Simulation summary

Q: What does r2SCAN meta-GGA give for Ga₃P₂As (Imm2) (-2.4% uniaxial deformation along [001])?
A: The calculated minimum direct band gap is 1.789 eV.

Task: estimate the GLLB-SC result for Nb₂Li₁₆N₈O (R3̄).
Answer: calculated minimum direct band gap 6.123 eV

Task: estimate the r2SCANh result for indium gallium aluminum phosphide (In₂GaAlP₄) (R3m) (P = 3 GPa).
Answer: calculated minimum direct band gap 1.914 eV

Task: estimate the HSE06@PBE result for Cd₆S₃Se₂Te (Cm) (+0.5% uniaxial deformation along [100]).
Answer: calculated minimum direct band gap 1.202 eV

Task: estimate the DFT (PBEsol) result for bismuth tantalum carbide (BiTaC₂) (R3m).
Answer: calculated minimum direct band gap 1.029 eV

Q: What does DFT (PBEsol) give for indium gold chloride (In₂AuCl₃) (P3̄m1)?
A: The calculated minimum direct band gap is 1.171 eV.

Task: estimate the r2SCAN meta-GGA result for Ge₂Bi₂SeTe₄ (Cm) ((001) plane strained biaxially by +3%).
Answer: calculated minimum direct band gap 0.318 eV

Q: What does HSE06 hybrid DFT give for Y3ScO6 (Cmc21)?
A: The calculated minimum direct band gap is 5.391 eV.

Task: estimate the HSE06@PBE result for CSi₂N₄ (P2₁/m).
Answer: calculated minimum direct band gap 3.952 eV

Q: What does r2SCAN+rVV10 give for WMoSSe3 (P3m1)?
A: The calculated minimum direct band gap is 1.603 eV.

Q: What does HSE06@PBE give for BaSnS2 (P21/c)?
A: The calculated minimum direct band gap is 2.484 eV.
Experimentally, it has a band gap of 2.4 eV (monoclinic).

Q: What does GW (G₀W₀@LDA) give for PbS (Fm-3m) (on the lattice of PbSe)?
A: The calculated minimum direct band gap is 1.237 eV.
In the lab, unstrained PbS (rocksalt, Fm-3m) shows a smallest direct gap of 0.41 eV (300 K, direct).

Q: What does HSE06@PBE give for ordered ZnS₀.₅Se₀.₅ (P3m1) (under biaxial strain of +1% in the (0001) plane, other dimensions fixed)?
A: The calculated minimum direct band gap is 2.343 eV.

Task: estimate the HSE06 hybrid DFT result for GaIn₃SbP₃ (R3m) ((0001) plane strained biaxially by -1%).
Answer: calculated minimum direct band gap 0.847 eV

Q: What does HSE06@PBE give for MgZnCl4 (P-4m2)?
A: The calculated minimum direct band gap is 5.639 eV.

Q: What does PBEsol+D3 give for magnesium sulfide (MgS) (P6₃mc) (-1.5% uniaxial deformation along [11̄00])?
A: The calculated minimum direct band gap is 3.212 eV.